First-principles data

SrInGaF6 in P312, No. 149 was studied in HSE06 hybrid DFT, where its theoretical band gap equals 4.79 eV.
Sc4Ru2PtSn in R-3m, No. 166 was studied in r2SCAN meta-GGA, where its interband ε2 (0.5 eV) equals 76, its interband ε2 (0.75 eV) equals 93, its interband ε2 (1 eV) equals 49, its interband ε2 (1.25 eV) equals 26, its interband ε2 (1.5 eV) equals 16 and its interband ε2 (2 eV) equals 9.8.